First-principles data

When the O-O pair (O<sub>i</sub>–O<sub>i</sub>) in 4H-silicon carbide (P6<sub>3</sub>mc) (4H polytype, charge +1, spin 1/2, about Cs symmetry, nucleus: C with 1 O at 1.39 Å and 2 Si at 1.81 Å, with the most spin) is calculated with r²SCAN on HSE06 geometries (remark: this charge is never the stable one; in a test radical the isotropic part was over 25% off the all-electron value), the isotropic ¹³C hyperfine coupling constant is 165 MHz and the b(¹³C) (where A∥ = a + 2b) is 77.0 MHz.
When O on C's site in C (Fd-3m) (charge +1, spin 1/2, about C3v symmetry, nucleus: C with 4 C at 1.48 to 1.54 Å, 1.48 Å from the atom with the most spin, mean of 3 alike) is calculated with HSE06, the isotropic ¹³C hyperfine coupling constant is -27.9 MHz, the b(¹³C) (where A∥ = a + 2b) is 1.16 MHz, the spin-up minus spin-down electron count in the atom's Voronoi cell is -0.003 electrons, the site-projected net spin of s character (PAW sphere) is -0.004 electrons and the N<sub>p</sub>↑ − N<sub>p</sub>↓ in the atom's PAW sphere is -0.017 electrons.